trigonal sodium lanthanum oxide (Na3LaO3) (P-31m, No. 162) was studied in DFT-HSE06, where its atomic volume equals 15.7 Å^3/atom.

stillwellite-type LBGO (P31, No. 144) was studied in DFT-r2SCAN, where its κL along a at 300 K (BTE, r2SCAN) equals 2.66 W/m-K, its phonon thermal conductivity along b at 300 K from r²SCAN Boltzmann transport calculations equals 2.66 W/m-K, its lattice thermal conductivity along the c axis at 300 K (BTE, r2SCAN) equals 4.83 W/m-K, its Λ at κ_cum/κL = 0.5 (r2SCAN phonon BTE, 300 K) equals 31.0 nm, its isotope-pure κph at T = 300 K, averaged over directions (BTE, r2SCAN) equals 3.42 W/m-K and its four-phonon contribution to the total scattering rate of heat-carrying phonons at 300 K (BTE, r2SCAN) equals 8.8 %.